formula & symmetry & system & functional & remark & top zone-centre optical mode [cm^-1] \\
\hline
Al$_{4}$P$_{3}$As & Amm2 & -3.6% biaxial strain parallel to (001) & GFN1-xTB (tight binding) & without LO-TO splitting & 407 \\
PtGe (platinum monogermanide) & F$\bar{4}$3m & - & PBE & without LO-TO splitting & 222 \\
BaHF (barium fluorohydride) & F$\bar{4}$3m & - & PET-MAD-S 1.6 (machine-learned potential) & without LO-TO splitting & 760 \\
C (carbon) & - & freestanding sheet, uniaxial strain of -1% in the sheet plane, transverse to the shortest primitive vector & AIREBO (force field) & without LO-TO splitting & 1850 \\